DFT results

compound	symmetry	case	theory	ω at 50% κ_ph accumulation (100 nm grains) [1/cm]	ω at 90% κ_ph accumulation (100 nm grains) [1/cm]
sulphohalite (Na6(SO4)2ClF)	-	T = 300 K	r²SCAN	76	170
SrCaCu2F8	I-4	at 300 K	r²SCAN	55	192
scheelite-type europium(II) molybdate	-	T = 600 K	r²SCAN	64	290
Zr2MoO6	P-1, #2	T = 600 K	r²SCAN+U	127	303
Al4Cr2O9	P-3c1, #165	T = 600 K	r²SCAN+U	145	355
Ba3SnP3	P21/c, #14	T = 300 K	r²SCAN+rVV10	31	104
praseodymium zirconate (Pr2Zr2O7)	Fd-3m, #227	T = 300 K	r²SCAN	59	276
ordered BaSe0.5S0.5	R-3m, #166	T = 600 K	r²SCAN+rVV10	57	96
perovskite praseodymium chromite	-	T = 600 K	r²SCAN+U	73	309
In2TeSe2	I41md, #109	T = 300 K	r²SCAN+rVV10	26	107
Th3As4	I-43d	at 600 K	r²SCAN+rVV10	55	110
LiGa(SeO3)2	I-42d, #122	T = 300 K	r²SCAN	57	122
CaZnF4	I41/a, #88	T = 300 K	r²SCAN	68	248
SrHo2S4	Pnma, #62	T = 300 K	r²SCAN	53	118
CrMoO3	R-3, #148	T = 300 K	r²SCAN+U	115	247
InPSe3S	P1, #1	T = 300 K	r²SCAN+rVV10	36	63